| formula | symmetry | case | method | formation energy [eV] |
|---|---|---|---|---|
| trigonal ordered In₀.₂₅Al₀.₇₅As₀.₇₅Sb₀.₂₅ | P3m1 | neutral antimony-on-arsenic antisite (next to 4 Al), 32-atom cell, from the pure elements | PET-OMat-S (machine-learned potential) | 0.6 |